crystal & space group & system & method & remark & result \\
\hline
orthorhombic Ga$_{5}$As$_{3}$S$_{3}$ & No. 25 & nickel atom occupying a gallium lattice site ($\mathrm{Ni_{Ga}}$), site 1a at 0 0 0 & r2SCAN with HSE06 band edges & - & emission width at 300 K (electron capture at charge 0) 0.26 eV \\
Ge(SO3)2 & P21/c & Cl on O's site, site 4e at 0.3 0.72 0.59 & r2SCAN with HSE06 band edges & - & emission width at 300 K (hole capture at charge 0) 0.73 eV \\
orthorhombic YGaS$_{3}$ & No. 40 & nitrogen atom occupying a sulfur lattice site ($\mathrm{N_{S}}$), site 4b at 0.25 0.28 0.23 & r2SCAN+rVV10 with HSE06 band edges & further charges may be stable & emission width at 300 K (electron capture at charge 0) 0.44 eV \\
hexagonal boron nitride & - & interstitial phosphorus ($\mathrm{P_{i}}$) & DD-RSH-CAM & - & emission width at 300 K (hole capture at charge -1) 0.68 eV \\